Simulation summary

Calculations on the AlInBSb₃ (010) surface (Imm2) (8.3 Å thick) with HSE06 (remark: doubtful) yield a calculated E_gap of 0.38 eV. Calculations on Pt₂NbZr₅ (P-4m2) with GGA-PBEsol yield a calculated E_gap of 0.00 eV. With PBEsol+DMFT, we obtain for the Cr₂As (001) surface (P4/nmm) (12.4 Å thick) a calculated E_gap of 0.00 eV. With r²SCAN, we obtain for the MoV₆ (100) surface (C2/m) (8.9 Å thick) a calculated E_gap of 0.00 eV. Calculations on the Pb₂MgSSe₂ (010) surface (Imm2) (11.8 Å thick) with HSE06 yield a calculated E_gap of 1.44 eV. With HSE06, we obtain for a (110) film of AuAg6Zn2 (about 11 Å thick (on the ordered crystal's own axes)) a calculated E_gap of 0.00 eV. Calculations on the CuYO₃ (010) surface (Pbcm) (6.1 Å thick) with GW (G0W0@r2SCAN) yield a calculated E_gap of 2.62 eV. With TASK, we obtain for Sn₅STe₄ (R-3m) a calculated E_gap of 0.19 eV. Calculations on YCa₃ (P4/nmm) with r²SCAN yield a calculated E_gap of 0.00 eV. With WC, we obtain for the (001) surface of ZrAuGa (Pnma) (11.8 Å film) a calculated E_gap of 0.00 eV. Calculations on the Rh₂W (101) surface (I4₁/amd) (7.6 Å thick) with LDA yield a calculated E_gap of 0.00 eV. Calculations on the (10-10) surface of Zr6CuAs2 (P-62m) (19.2 Å film) with HSE06 yield a calculated E_gap of 0.00 eV. Calculations on the VAuAg₂S₄ (100) surface (I-42m) (13.8 Å thick) with HSE06 yield a calculated E_gap of 0.68 eV. With WC, we obtain for the HfSc₄Y (110) surface (Amm2) (8.3 Å thick) a calculated E_gap of 0.00 eV. With LDA, we obtain for TiHf₂S₃Se₃ (R3) (remark: doubtful: the gap is so narrow that the bands may be crossed or inverted) a calculated E_gap of 0.08 eV. Calculations on SnSi (Cm) with r²SCAN yield a calculated E_gap of 0.00 eV.